HISS gives a regular Si-O bond near the interface of HfO2/nitrided SiO2 on Si(001) (1.4 Å into the amorphous SiO2 from interface 2, the first interface of SiO2 with HfO2, total charge 0, reaction: among the atoms of Si-O + a free H atom, a step that breaks Hf-O and Hf-O and forms Hf-O, Hf-O, Hf-O and O-H) (remark: one path at one site in one model; may include a change elsewhere in the stack; not checked against measurements) a ΔEIS vs. the neutral site and an isolated H atom of 0.01 eV.
r2SCAN+rVV10 gives an O vacancy near the interface of SiO2 on the (0001) and (000-1) faces of 4H-SiC (5.6 Å into the amorphous SiO2 from interface 2, the C face, (000-1), of 4H-SiC against SiO2, total charge 0, reaction: Si-Si + a free H atom → Si• + H-Si, or a bridge of H) (remark: one path at one site in one model; not checked against measurements) a ΔEIS vs. the neutral site and an isolated H atom of -0.13 eV, a TS energy vs. the neutral site alone plus a free H atom of -0.02 eV and an energy of the final state relative to the neutral site alone and an isolated H atom of -1.20 eV.
RPBE gives an O vacancy near the interface of SiO2 on Si(110) (2.6 Å into the amorphous SiO2 from interface 1, total charge 0, reaction: Si-Si + a free H atom → Si• + H-Si, or a bridge of H) (remark: one path at one site in one model; not checked against measurements) a ΔEIS vs. the neutral site and an isolated H atom of 0.39 eV and an energy of the final state relative to the neutral site alone and an isolated H atom of -0.59 eV.